Calculated properties

We ran SCAN on gold substituting for iridium in Al3CuIr2Hf3 in P31m (1 in 6) (remark: doubtful: it includes the strain energy of another functional's geometry) and found that its ΔE_sub is 0.6 eV.
We ran PET-MAD-S 1.6 (machine-learned potential) on MoTi4Zr2N7 in C2/m and found that its mean atomic volume is 10 Å³ per atom.
When Mn3Al9Si in P63/mmc is calculated with r2SCAN+rVV10, the formation energy from the elements is -0.3 eV/atom.
When cadmium substituting for aluminum (site 1 of 2) in ordered In1.5Al0.5O3 in R-3 (1 in 4) is calculated with DFT-PBEsol, the calculated width of the largest electronic gap close to EF is 1.234 eV and the calculated ε(lowest unoccupied) − ε(highest occupied) is 0.000 eV.
When ordered Ta1.5Nb0.5CoSi2 in C2 is calculated with DFT-PBEsol (remark: doubtful: it relaxed to a cell whose proportions differ from the given one's by over 8%), the formation energy from the elements is -0.7 eV/atom.
When Fe2CdO4 in I41/amd is calculated with TPSS (remark: doubtful: the run may have ended in a false, metastable or unconverged electronic or spin state), the maximum site-projected spin moment is 1.129 μB.
We ran vdW-DF3-opt1 on Zn3AgRh2 in Cmmm and found that its density of states N(E) averaged over approximately EF ± 0.2 eV is 0.166 states/eV per atom.
When Co2WNb3 in P4/mmm is calculated with r2SCAN+rVV10, the net magnetic moment μ is 0.6 μ_B/atom.
We ran DFT-PBEsol on the (010) AlBi2ScO6 surface in P21/c (5.6 Å film) and found that its E_surf is 0.9 J m-2.
We ran r2SCAN+SOC on the (010) Sn4Au2Pd surface in C2/m (10.4 Å film) and found that its WF is 4.5 eV.
When indium substituting for aluminum in Cu2Sb-type AlMnGe (1 in 8) is calculated with PBEsol+DMFT, the maximum long-time d-shell magnetic moment in the paramagnetic phase is 2.288 μB and the instantaneous d-shell moment (maximum over sites) is 2.794 μB.
When Ba4MnCuSi6 in Fmm2 is calculated with MS1 (remark: not the ground state), the density of states N(E) averaged over approximately EF ± 0.4 eV is 0.389 states/eV per atom, the spin polarisation of the electronic states near the Fermi level is -20.58 % and the maximum site-projected spin moment is 4.017 μB.